1. clean Si(100)-p(2×2) surface with asymmetric dimers, Si atom (in C3H9Si; bonded to 3 C, and to Si of the surface) of the adsorbed product of the step SiMe3(NMe2) → SiMe3* + NMe2*, 0.85 nm⁻² coverage: r²SCAN ΔSCF on r²SCAN+rVV10 geometries (remark: its lab check passed, but had no case like this; the product may have lower forms) Si 2p3/2 core-level binding energy (CLBE, from the surface's pre-adsorption vacuum level, aligned to one measured peak) 104.94 eV, Si 2p3/2 BE shift from the substrate signal 0.69 eV, Si 2p3/2 BE shift from the substrate line (initial-state part only) -0.34 eV, final-state term of ΔE<sub>B</sub>(Si 2p3/2) relative to the substrate peak 1.03 eV